[PBE0-D3(BJ)] gas-phase reaction Si(OMe)3(OiPr) → Si(OMe)2(OiPr) + OMe (remark: not checked against measurements): enthalpy of bond dissociation at 298 K = 487.5 kJ mol⁻¹, molar reaction entropy Δ_rS_m at 298 K and 1 bar = 184 J/(mol K)
[r2SCAN-D4//PBE0-D3(BJ)] the gas-phase reaction CoCl2(OMe2) → CoCl2 + Me2O (remark: this method missed its lab check): enthalpy of bond dissociation at 298 K = 73.9 kJ mol⁻¹
[ωB97M-V//PBE0-D3(BJ)] gas-phase reaction IrCp(C4H6) → Ir(C4H6) + Cp, C4H6: butadiene (remark: not checked against measurements): enthalpy of bond dissociation at 298 K = 532.9 kJ mol⁻¹, ΔGr at 298 K and 1 bar = 467 kJ mol⁻¹, ΔGr at 500 K and 1 bar = 422 kJ mol⁻¹, ΔGr at 700 K and 1 bar = 377 kJ mol⁻¹
[ωB97M-V//PBE0-D3(BJ)] gas-phase reaction Co(dmae)2 → Co(dmae) + dmae, dmae: 2-dimethylaminoethoxo (remark: not checked against measurements): enthalpy of bond dissociation at 298 K = 473.0 kJ mol⁻¹, ΔGr at 298 K and 1 bar = 400 kJ mol⁻¹, ΔGr at 500 K and 1 bar = 350 kJ mol⁻¹, ΔGr at 700 K and 1 bar = 300 kJ mol⁻¹
[r2SCAN-D4//PBE0-D3(BJ)] gas-phase reaction In(NMe2)2 → In(NMe2) + NMe2 (remark: not checked against measurements): enthalpy of bond dissociation at 298 K = 72.2 kJ mol⁻¹
[ωB97M-V//PBE0-D3(BJ)] the gas-phase reaction WCl4(NH2)2 → WCl3(NH2)2 + Cl: enthalpy of bond dissociation at 298 K = 186.4 kJ mol⁻¹, ΔGr at 298 K and 1 bar = 143 kJ mol⁻¹, ΔGr at 500 K and 1 bar = 112 kJ mol⁻¹, ΔGr at 700 K and 1 bar = 81 kJ mol⁻¹
[CCSD(T)//PBE0-D3(BJ)] the gas-phase reaction TiCl(NH2)3 → Ti(NH2)3 + Cl: enthalpy of bond dissociation at 298 K = 443.4 kJ mol⁻¹
[ωB97M-V//PBE0-D3(BJ)] the gas-phase reaction AuMe3(N2) → AuMe3 + N2 (remark: this method missed its lab check): enthalpy of bond dissociation at 298 K = 28.2 kJ mol⁻¹, ΔGr at 298 K and 1 bar = -15 kJ mol⁻¹, ΔGr at 500 K and 1 bar = -45 kJ mol⁻¹, ΔGr at 700 K and 1 bar = -74 kJ mol⁻¹
[r2SCAN-D4//PBE0-D3(BJ)] gas-phase reaction Si(NMe2)3(OtBu) → Si(NMe2)3 + OtBu (remark: not checked against measurements): enthalpy of bond dissociation at 298 K = 471.9 kJ mol⁻¹
[r2SCAN-D4//PBE0-D3(BJ)] the gas-phase reaction Ta(NtBu)(OH)3 → Ta(NtBu)(OH)2 + OH (remark: not checked against measurements): enthalpy of bond dissociation at 298 K = 516.3 kJ mol⁻¹
[PBE0-D3(BJ)] gas-phase reaction Sc(NHMe)3 → Sc(NHMe)2 + NHMe (remark: not checked against measurements): enthalpy of bond dissociation at 298 K = 373.0 kJ mol⁻¹, molar reaction entropy Δ_rS_m at 298 K and 1 bar = 168 J/(mol K)
[r2SCAN-D4//PBE0-D3(BJ)] gas-phase reaction HfCp2(NH2)2 → HfCp2(NH2) + NH2 (remark: not checked against measurements): enthalpy of bond dissociation at 298 K = 343.0 kJ mol⁻¹